formula	space group	case	theory	lattice parameter a [angstrom]	lattice parameter b [angstrom]	c [angstrom]	mean dopant-site bond length (CN = 12) [angstrom]	relative change in mean atomic volume [%]
In₃Au₈	C2/m, No. 12	Cd substituting for In (next to 11 Au and 1 In), 1 out of 9	r2SCAN	9.505	4.196	10.47	2.971	-0.320